Computed values

isolated neutral Li–W atom pair, CM-frame energies, classical scattering off the repulsive wall of the lowest electronic state found by scalar-relativistic CCSD(T) (remark: not checked against measurements; less sure, as one determinant describes the pair poorly) -> σ_MT(E = 100 eV) 2.10 Å², σ_MT(E = 300 eV) 1.13 Å², σ_MT(E = 1000 eV) 0.515 Å², σ_MT(E = 3000 eV) 0.218 Å²
Si–N bond cleavage by aqueous OH⁻ in the silicon nitride cluster model Si(NHSiH3)3-NH2, plus 3 explicit H2O, etchant conc. 1 M, proceeding associatively by PBE0-D3(BJ)/SMD//B3LYP-D4 (remark: this method missed its lab check; ωB97M-V's Si-N barriers are far below those from measured etch rates) -> Gibbs free energy barrier at 25 °C (largest rise from the reactants or any preceding minimum) 57.7 kJ mol⁻¹, log10 of the per-bond transition state theory rate in s⁻¹ at 25 °C in 1 M etchant 2.7